Crystal; Space group; Case; Theory; Remark; Result
La2GeWO8; I-4; holes; r2SCAN + SOC; The holes are so heavy that they may hop rather than move in bands, which the calculation assumes; "Seebeck coefficient at 600 K and a carrier concentration of 1e+18 cm⁻³ 837 μV K⁻¹; Seebeck coefficient at 600 K and a carrier concentration of 1e+19 cm⁻³ 638 μV K⁻¹; Seebeck coefficient at 600 K and a carrier concentration of 1e+20 cm⁻³ 440 μV K⁻¹; Seebeck coefficient at 600 K and a carrier concentration of 1e+21 cm⁻³ 242 μV K⁻¹"
Pd5GaAs; P4/mmm; electron transport; r2SCAN + SOC; The undoped crystal's own electrons and holes change the coefficient by 10 μV/K or more up to 10²¹ per cm³ at 300 K, up to 10²¹ at 600 K and up to 10²¹ at 900 K, and the second set's often at heavier doping and lower temperature too. Those values, of which some even have their sign reversed, hang on the overlap, and on giving electrons and holes the same relaxation time. r2SCAN can close a real gap; "Seebeck coefficient at 600 K and a carrier concentration of 1e+18 cm⁻³ 6 μV K⁻¹; Seebeck coefficient at 600 K and a carrier concentration of 1e+19 cm⁻³ 6 μV K⁻¹; Seebeck coefficient at 600 K and a carrier concentration of 1e+20 cm⁻³ 5 μV K⁻¹; Seebeck coefficient at 600 K and a carrier concentration of 1e+21 cm⁻³ -2 μV K⁻¹"
Ca2GaAlO5; Ima2; electrons; HSE06 + SOC; -; "Seebeck coefficient at 600 K and a carrier concentration of 1e+18 cm⁻³ -480 μV K⁻¹; Seebeck coefficient at 600 K and a carrier concentration of 1e+19 cm⁻³ -285 μV K⁻¹; Seebeck coefficient at 600 K and a carrier concentration of 1e+20 cm⁻³ -115 μV K⁻¹"
HgCd2Te2Se; Cmc21; holes; r2SCAN + SOC; The undoped crystal's own electrons and holes change the coefficient by 10 μV/K or more up to 10¹⁸ per cm³ at 600 K and up to 10¹⁹ at 900 K, and the second set's often at heavier doping and lower temperature too. Those values, of which some even have their sign reversed, hang on the gap, and on giving electrons and holes the same relaxation time. r2SCAN usually makes a gap too narrow. HSE06 gives these bands a gap of 0.78 eV; "Seebeck coefficient at 600 K and a carrier concentration of 1e+18 cm⁻³ 428 μV K⁻¹; Seebeck coefficient at 600 K and a carrier concentration of 1e+19 cm⁻³ 376 μV K⁻¹; Seebeck coefficient at 600 K and a carrier concentration of 1e+20 cm⁻³ 193 μV K⁻¹; Seebeck coefficient at 600 K and a carrier concentration of 1e+21 cm⁻³ 61 μV K⁻¹"
MgZnGe2O6; C2/c; electron transport; r2SCAN + SOC; -; "Seebeck coefficient at 600 K and a carrier concentration of 1e+18 cm⁻³ -444 μV K⁻¹; Seebeck coefficient at 600 K and a carrier concentration of 1e+19 cm⁻³ -250 μV K⁻¹; Seebeck coefficient at 600 K and a carrier concentration of 1e+20 cm⁻³ -92 μV K⁻¹"
titanite (CaTiSiO5); C2/c; holes; HSE06 + SOC; -; "Seebeck coefficient at 600 K and a carrier concentration of 1e+18 cm⁻³ 813 μV K⁻¹; Seebeck coefficient at 600 K and a carrier concentration of 1e+19 cm⁻³ 614 μV K⁻¹; Seebeck coefficient at 600 K and a carrier concentration of 1e+20 cm⁻³ 416 μV K⁻¹; Seebeck coefficient at 600 K and a carrier concentration of 1e+21 cm⁻³ 222 μV K⁻¹"
ScOF; P21/c; holes; HSE06 + SOC; -; "Seebeck coefficient at 600 K and a carrier concentration of 1e+18 cm⁻³ 823 μV K⁻¹; Seebeck coefficient at 600 K and a carrier concentration of 1e+19 cm⁻³ 624 μV K⁻¹; Seebeck coefficient at 600 K and a carrier concentration of 1e+20 cm⁻³ 426 μV K⁻¹; Seebeck coefficient at 600 K and a carrier concentration of 1e+21 cm⁻³ 230 μV K⁻¹"
Cu2SiSe2S; Cmc21; holes; r2SCAN + SOC; The undoped crystal's own electrons and holes change the coefficient by 10 μV/K or more up to 10¹⁸ per cm³ at 900 K, and the second set's often at heavier doping and lower temperature too. Those values hang on the gap, and on giving electrons and holes the same relaxation time. r2SCAN usually makes a gap too narrow. HSE06 gives these bands a gap of 1.87 eV; "Seebeck coefficient at 600 K and a carrier concentration of 1e+18 cm⁻³ 622 μV K⁻¹; Seebeck coefficient at 600 K and a carrier concentration of 1e+19 cm⁻³ 425 μV K⁻¹; Seebeck coefficient at 600 K and a carrier concentration of 1e+20 cm⁻³ 236 μV K⁻¹; Seebeck coefficient at 600 K and a carrier concentration of 1e+21 cm⁻³ 104 μV K⁻¹"
La2MgO4; Cmce; electrons; r2SCAN + SOC; -; "Seebeck coefficient at 600 K and a carrier concentration of 1e+18 cm⁻³ -592 μV K⁻¹; Seebeck coefficient at 600 K and a carrier concentration of 1e+19 cm⁻³ -394 μV K⁻¹; Seebeck coefficient at 600 K and a carrier concentration of 1e+20 cm⁻³ -203 μV K⁻¹; Seebeck coefficient at 600 K and a carrier concentration of 1e+21 cm⁻³ -57 μV K⁻¹"
C6H18O8P2Zn; C2/c; electron transport; HSE06 + SOC; -; "Seebeck coefficient at 600 K and a carrier concentration of 1e+18 cm⁻³ -620 μV K⁻¹; Seebeck coefficient at 600 K and a carrier concentration of 1e+19 cm⁻³ -421 μV K⁻¹; Seebeck coefficient at 600 K and a carrier concentration of 1e+20 cm⁻³ -225 μV K⁻¹; Seebeck coefficient at 600 K and a carrier concentration of 1e+21 cm⁻³ -49 μV K⁻¹"
Cu2InAlS4; I-4; holes; HSE06 + SOC; -; "Seebeck coefficient at 600 K and a carrier concentration of 1e+18 cm⁻³ 740 μV K⁻¹; Seebeck coefficient at 600 K and a carrier concentration of 1e+19 cm⁻³ 542 μV K⁻¹; Seebeck coefficient at 600 K and a carrier concentration of 1e+20 cm⁻³ 345 μV K⁻¹; Seebeck coefficient at 600 K and a carrier concentration of 1e+21 cm⁻³ 159 μV K⁻¹"
orthorhombic CaZrO3; Pnma; holes; HSE06 + SOC; -; "Seebeck coefficient at 600 K and a carrier concentration of 1e+18 cm⁻³ 828 μV K⁻¹; Seebeck coefficient at 600 K and a carrier concentration of 1e+19 cm⁻³ 630 μV K⁻¹; Seebeck coefficient at 600 K and a carrier concentration of 1e+20 cm⁻³ 434 μV K⁻¹; Seebeck coefficient at 600 K and a carrier concentration of 1e+21 cm⁻³ 252 μV K⁻¹"
cubic LiZnSb; -; electron transport; HSE06 + SOC; -; "Seebeck coefficient at 600 K and a carrier concentration of 1e+18 cm⁻³ -598 μV K⁻¹; Seebeck coefficient at 600 K and a carrier concentration of 1e+19 cm⁻³ -403 μV K⁻¹; Seebeck coefficient at 600 K and a carrier concentration of 1e+20 cm⁻³ -230 μV K⁻¹; Seebeck coefficient at 600 K and a carrier concentration of 1e+21 cm⁻³ -119 μV K⁻¹"
Mg7SiN6; Ibam; holes; r2SCAN + SOC; -; "Seebeck coefficient at 600 K and a carrier concentration of 1e+18 cm⁻³ 662 μV K⁻¹; Seebeck coefficient at 600 K and a carrier concentration of 1e+19 cm⁻³ 464 μV K⁻¹; Seebeck coefficient at 600 K and a carrier concentration of 1e+20 cm⁻³ 275 μV K⁻¹; Seebeck coefficient at 600 K and a carrier concentration of 1e+21 cm⁻³ 131 μV K⁻¹"
ordered SiSe0.5S1.5; Cm; holes; HSE06 + SOC; -; "Seebeck coefficient at 600 K and a carrier concentration of 1e+18 cm⁻³ 712 μV K⁻¹; Seebeck coefficient at 600 K and a carrier concentration of 1e+19 cm⁻³ 514 μV K⁻¹; Seebeck coefficient at 600 K and a carrier concentration of 1e+20 cm⁻³ 316 μV K⁻¹; Seebeck coefficient at 600 K and a carrier concentration of 1e+21 cm⁻³ 127 μV K⁻¹"
BiZnO2F; P4mm; holes; r2SCAN + SOC; -; "Seebeck coefficient at 600 K and a carrier concentration of 1e+18 cm⁻³ 674 μV K⁻¹; Seebeck coefficient at 600 K and a carrier concentration of 1e+19 cm⁻³ 475 μV K⁻¹; Seebeck coefficient at 600 K and a carrier concentration of 1e+20 cm⁻³ 277 μV K⁻¹; Seebeck coefficient at 600 K and a carrier concentration of 1e+21 cm⁻³ 90 μV K⁻¹"
orthorhombic GeS; Pnma; electrons; HSE06 + SOC; -; "Seebeck coefficient at 600 K and a carrier concentration of 1e+18 cm⁻³ -661 μV K⁻¹; Seebeck coefficient at 600 K and a carrier concentration of 1e+19 cm⁻³ -463 μV K⁻¹; Seebeck coefficient at 600 K and a carrier concentration of 1e+20 cm⁻³ -268 μV K⁻¹; Seebeck coefficient at 600 K and a carrier concentration of 1e+21 cm⁻³ -93 μV K⁻¹"
ordered Mg0.2Cd0.8Se; I-4; electron transport; r2SCAN + SOC; -; "Seebeck coefficient at 600 K and a carrier concentration of 1e+18 cm⁻³ -330 μV K⁻¹; Seebeck coefficient at 600 K and a carrier concentration of 1e+19 cm⁻³ -151 μV K⁻¹; Seebeck coefficient at 600 K and a carrier concentration of 1e+20 cm⁻³ -47 μV K⁻¹"
BaCu2GeSeS3; P1; holes; r2SCAN + SOC; The undoped crystal's own electrons and holes change the coefficient by 10 μV/K or more up to 10¹⁸ per cm³ at 900 K, and the second set's often at heavier doping and lower temperature too. Those values hang on the gap, and on giving electrons and holes the same relaxation time. r2SCAN usually makes a gap too narrow. HSE06 gives these bands a gap of 1.60 eV; "Seebeck coefficient at 600 K and a carrier concentration of 1e+18 cm⁻³ 541 μV K⁻¹; Seebeck coefficient at 600 K and a carrier concentration of 1e+19 cm⁻³ 345 μV K⁻¹; Seebeck coefficient at 600 K and a carrier concentration of 1e+20 cm⁻³ 163 μV K⁻¹; Seebeck coefficient at 600 K and a carrier concentration of 1e+21 cm⁻³ 46 μV K⁻¹"
tetragonal Rb2KInF6; -; electron transport; r2SCAN + SOC; -; "Seebeck coefficient at 600 K and a carrier concentration of 1e+18 cm⁻³ -511 μV K⁻¹; Seebeck coefficient at 600 K and a carrier concentration of 1e+19 cm⁻³ -315 μV K⁻¹; Seebeck coefficient at 600 K and a carrier concentration of 1e+20 cm⁻³ -137 μV K⁻¹"
AgAlSnS4; Imma; electron transport; r2SCAN + SOC; The undoped crystal's own electrons and holes change the coefficient by 10 μV/K or more up to 10¹⁸ per cm³ at 900 K, and the second set's often at heavier doping and lower temperature too. Those values hang on the gap, and on giving electrons and holes the same relaxation time. r2SCAN usually makes a gap too narrow. HSE06 gives these bands a gap of 1.41 eV; "Seebeck coefficient at 600 K and a carrier concentration of 1e+18 cm⁻³ -406 μV K⁻¹; Seebeck coefficient at 600 K and a carrier concentration of 1e+19 cm⁻³ -217 μV K⁻¹; Seebeck coefficient at 600 K and a carrier concentration of 1e+20 cm⁻³ -86 μV K⁻¹"
beta-BiB3O6; -; holes; HSE06 + SOC; -; "Seebeck coefficient at 600 K and a carrier concentration of 1e+18 cm⁻³ 674 μV K⁻¹; Seebeck coefficient at 600 K and a carrier concentration of 1e+19 cm⁻³ 476 μV K⁻¹; Seebeck coefficient at 600 K and a carrier concentration of 1e+20 cm⁻³ 278 μV K⁻¹; Seebeck coefficient at 600 K and a carrier concentration of 1e+21 cm⁻³ 91 μV K⁻¹"
InSiS3; P-31m; holes; HSE06 + SOC; -; "Seebeck coefficient at 600 K and a carrier concentration of 1e+18 cm⁻³ 700 μV K⁻¹; Seebeck coefficient at 600 K and a carrier concentration of 1e+19 cm⁻³ 502 μV K⁻¹; Seebeck coefficient at 600 K and a carrier concentration of 1e+20 cm⁻³ 304 μV K⁻¹; Seebeck coefficient at 600 K and a carrier concentration of 1e+21 cm⁻³ 116 μV K⁻¹"
SrZn(CO3)2; R-3; holes; HSE06 + SOC; -; "Seebeck coefficient at 600 K and a carrier concentration of 1e+18 cm⁻³ 822 μV K⁻¹; Seebeck coefficient at 600 K and a carrier concentration of 1e+19 cm⁻³ 624 μV K⁻¹; Seebeck coefficient at 600 K and a carrier concentration of 1e+20 cm⁻³ 425 μV K⁻¹; Seebeck coefficient at 600 K and a carrier concentration of 1e+21 cm⁻³ 230 μV K⁻¹"